DFT results

Se2PtS6 (C2/m)
functional: AK13
electron effective mass: 0.96 mₑ

ordered TaPtAl<sub>0.5</sub>In<sub>0.5</sub> (#115)
functional: r²SCAN
electron effective mass: 0.23 mₑ

AlInBP<sub>3</sub> (#31)
functional: r2SCAN+SOC
electron effective mass: 0.37 mₑ

Pb<sub>6</sub>SeS<sub>2</sub>Br<sub>6</sub> (#12)
functional: LDA
electron effective mass: 0.27 mₑ

Rb2CuAgHfTe4 (C222)
functional: TASK
electron effective mass: 0.60 mₑ

WMo2S5Te (Cm)
functional: GGA-PBEsol
electron effective mass: 0.63 mₑ

PdTl2Cl6 (Fm-3m)
functional: GGA-PBEsol
electron effective mass: 0.56 mₑ

ordered Mg<sub>0.25</sub>Cd<sub>0.25</sub>Zn<sub>0.25</sub>Hg<sub>0.25</sub>S (#82)
functional: GGA-PBEsol
electron effective mass: 0.15 mₑ

Zn<sub>3</sub>Hg<sub>2</sub>MgCaS<sub>7</sub> (#8)
functional: GGA-PBEsol
electron effective mass: 0.18 mₑ

Sn<sub>2</sub>O<sub>3</sub> (#12), isolated sheet, layer number N = 1
functional: r2SCAN+D3(BJ)
remark: doubtful
electron effective mass: 0.83 mₑ

ordered Cd<sub>0.5</sub>Zn<sub>0.5</sub>Si<sub>0.5</sub>Ge<sub>0.5</sub>As<sub>2</sub> (#82)
functional: LDA
electron effective mass: 0.02 mₑ

Cs<sub>4</sub>F<sub>3</sub>Br (#47)
functional: rMS-RPBEl
electron effective mass: 0.45 mₑ

CoTeMoO<sub>6</sub> (#18), isolated sheet, layer number N = 1
functional: rVV10
remark: not the ground state; doubtful
electron effective mass: 4.68 mₑ

Ag2AuGaF6 (C2/m)
functional: WC
electron effective mass: 0.92 mₑ

PdCaO<sub>3</sub> (#63)
functional: GGA-PBEsol
electron effective mass: 0.96 mₑ

ordered Cd<sub>0.8</sub>Hg<sub>0.2</sub>S<sub>0.6</sub>Te<sub>0.4</sub> (#8)
functional: r2SCAN+D4
electron effective mass: 0.09 mₑ